Task: estimate the HSE06 on r²SCAN geometries result for an In atom (bonded to 6 O; 2.73 Å from the defect) at interstitial H (charge +1; as a hydroxyl; nearest metals In at 2.5 Å, In at 2.6 Å, In at 2.6 Å, In at 2.7 Å and In at 3.2 Å) in a-In–Ga–Zn–O with cation ratio In:Ga:Zn = 10:1:1 (remark: such values missed their lab check, which had only other elements; a learned potential made the glass).
Answer: quadrupole coupling C_Q of ¹¹⁵In -108 MHz

Q: What does LAK on r²SCAN geometries give for an In atom (bonded to 6 O at 2.05 to 2.34 Å) in amorphous In-Ga oxide (In:Ga = 3:1) (defect-free, quenched sample 5) (remark: such values missed their lab check, which had only other elements; a learned potential made the glass)?
A: The quadrupole coupling C_Q of ¹¹⁵In is -139 MHz.

Task: estimate the LAK on r²SCAN geometries result for an In atom (bonded to 5 O; 3.41 Å from the defect) at interstitial H (charge -1; as H on metal; nearest metals Zn at 1.8 Å, In at 2.0 Å, In at 3.3 Å, In at 3.3 Å and In at 3.4 Å) in amorphous InZnO_x (In/Zn = 5/1) (remark: such values missed their lab check, which had only other elements; a learned potential made the glass; usually not the lowest form at this charge).
Answer: quadrupole coupling C_Q of ¹¹⁵In 222 MHz

Task: estimate the LAK on r²SCAN geometries result for an In atom (neighbours O at 2.05, 2.22, 2.22, 2.23 and 2.60 Å; H at 1.88 Å; nearest metal In at 3.18 Å; 1.88 Å from the defect) at an O vacancy holding one H (charge +1; as H on metal; the missing O was bonded to 3 In and 1 Zn; nearest metals In at 2.1 Å, In at 2.2 Å, In at 2.5 Å, Zn at 2.7 Å and In at 3.6 Å) in amorphous InZnO_x (In/Zn = 2/1) (remark: such values missed their lab check, which had only other elements; a learned potential made the glass; includes a lasting rearrangement of the glass).
Answer: quadrupole coupling C_Q of ¹¹⁵In -249 MHz and field-gradient asymmetry η 0.36